Simulation summary

formula  space group  method  energy relative to the C2/m order with 46% unlike pairs [meV/atom]
ordered Sc₀.₇₅In₀.₂₅N  I4/mmm  DFT-PBE  9.161